Calculated properties

Within r2SCAN meta-GGA, an excess carbon atom in a-Ta2N (in one cell, at the most stable site, with nearby atoms Ta 2.18, Ta 2.21, Ta 2.29, Ta 2.41, Ta 2.43, Ta 2.53, Ta 2.73 Å away) (remark: a most stable site has a host atom moved to another place, and a lower one may have been missed; a learned potential made the glass) is found to have a frequency of the lowest of three localized C vibrations with the host held fixed of 306 cm⁻¹, a middle of the three C normal-mode frequencies in a rigid host of 483 cm⁻¹ and a frequency of the highest of three localized C vibrations with the host held fixed of 599 cm⁻¹.
interstitial C beneath the Al-terminated (110) surface of γ-TiAl (indices of the four-atom cell, 1.5 C atoms/nm², most stable site 2.15 to 5 Å deep) was studied in rev-vdW-DF2, where its frequency ν of the softest of the three localized C modes with the host held fixed equals 574 cm⁻¹, its second lowest of the three C normal-mode frequencies in a rigid host equals 613 cm⁻¹ and its frequency ν of the stiffest of the three localized C modes with the host held fixed equals 646 cm⁻¹.
Within r2SCAN meta-GGA, an excess carbon atom in a-Ru70Ta30 (in one cell, at the most stable site, with nearby atoms Ru 2.07, Ru 2.09, Ru 2.14, Ru 2.19, Ta 2.31, Ta 2.35, Ta 2.43 Å away) (remark: a learned potential made the glass) is found to have a frequency of the lowest of three localized C vibrations with the host held fixed of 363 cm⁻¹, a middle of the three C normal-mode frequencies in a rigid host of 511 cm⁻¹ and a frequency of the highest of three localized C vibrations with the host held fixed of 603 cm⁻¹.
an excess carbon atom in a-Ru37Ta37N26 (in one cell, at the most stable site, with nearby atoms Ru 2.05, Ru 2.12, Ta 2.13, Ru 2.16, Ta 2.29, Ta 2.29 Å away) was studied in r2SCAN meta-GGA (remark: a learned potential made the glass), where its frequency of the lowest of three localized C vibrations with the host held fixed equals 411 cm⁻¹, its middle of the three C normal-mode frequencies in a rigid host equals 536 cm⁻¹ and its frequency of the highest of three localized C vibrations with the host held fixed equals 719 cm⁻¹.